Compound, Space group, Case, Functional, Remark, WF [eV]
PtPd5Ag4, P4/mmm, "(110) surface, 5.9 Å film", HSE12s, -, 4.79
tetragonal Ti3Mo2Zn(101) surface, P4/mmm, 12.0 Å thick film, AM05, -, 2.93
monoclinic Ga3P2As(001) surface, C2/m, 10.0 Å thick film, hybrid DFT (HSE06), doubtful, 4.48
orthorhombic Ag2CuAl4(010) surface, Imm2, 7.7 Å thick film, DFT (r2SCAN), "doubtful: the cells may differ in a second way, such as a distortion that only some of them made, so their differences needn't come from the stated change", 4.47
Ca2Ag, I4/mmm, "(100) surface, 7.3 Å film", r2SCAN+SOC, -, 2.96
Ta4FeRh, -, "(101)-cut slab, thickness ~8 Å, Ru replacing the outermost Fe atoms", DFT-PBEsol, -, 4.55
HfZrAuAg, P4mm, "(110) surface, 12.2 Å film", DFT (LDA), -, 4.51
NiAs-type scandium monotelluride(11-20) surface, -, 18.2 Å thick film, r2SCAN+SOC, -, 3.38
rhombohedral Y3Se2(10-11) surface, R-3c, 8.5 Å thick film, hybrid DFT (HSE06), -, 3.07
tetragonal Fe4CoPt2Ni(110) surface, P4mm, 9.4 Å thick film, hybrid DFT (HSE06), -, 4.60
orthorhombic MgZr3Pt2PdIn2(010) surface, Amm2, 6.5 Å thick film, DFT-PBEsol, -, 4.07
orthorhombic Ti2As(001) surface, Pnma, 8.1 Å thick film, DFT (r2SCAN), -, 4.01
tetragonal TiNb3C2N2(100) surface, I4/mmm, 4.4 Å thick film, optB88-vdW, -, 3.12
monoclinic CoCr2Se4(110) surface, C2/m, 10.2 Å thick film, hybrid DFT (HSE06), -, 5.50
monoclinic Zr2TaS6, C2/m, "2D form, layer number N = 1", TM, doubtful, 5.25
hexagonal HfOsAs(10-10) surface, P-62m, 16.9 Å thick film, DFT-PBEsol, -, 3.94